Calculated properties

[DD-PBE0] C16H8N2 (P-1), at 4 GPa: calculated minimum direct band gap = 2.522 eV
[r²SCAN] PbMoF6 (I4/m): total magnetic moment per atom = 0.25 μB/atom
[HSE06] Pb6SiS8 (F-43m): atomic volume = 34.7 Å3/atom
[HSE06+BSE] Fr2NiH4 (I4/mmm), at 4.5 GPa: binding energy Eb of the lowest-energy direct exciton = 1.523 eV, energy of the lowest optically active exciton = 2.198 eV, strong-absorption onset (α = 10 μm⁻¹) = 2.191 eV
[SevenNet-l3i5 (machine-learned potential)] Sc6Ru3Ir2 (Immm): VRH shear modulus G = 36.93 GPa, Hill-averaged Young's modulus = 100.5 GPa, Poisson's ratio from the Hill-averaged bulk and shear moduli = 0.360, longitudinal sound velocity vl (polycrystalline) = 4.647 km/s, transverse acoustic velocity vT in polycrystalline form = 2.174 km/s, Debye temperature (elastic) = 275.5 K
[PBEsol] Ba4Al6O12S (I-43m) (remark: doubtful): harmonic mean of the directional hole effective masses = 5.711 mₑ
[optB88-vdW] Ni3Au2Ga2 (R-3m): density of electronic states g(E) within roughly 0.2 eV on either side of the Fermi level = 0.540 states/eV per atom
[PET-OMat-S (machine-learned potential)] Sc2OsPd (P4/mmm): stiffness matrix element C44 = 54.63 GPa, Poisson's ratio from the Hill-averaged bulk and shear moduli = 0.302, longitudinal sound velocity vl (polycrystalline) = 4.707 km/s, transverse acoustic velocity vT in polycrystalline form = 2.507 km/s, Debye temperature (elastic) = 321.7 K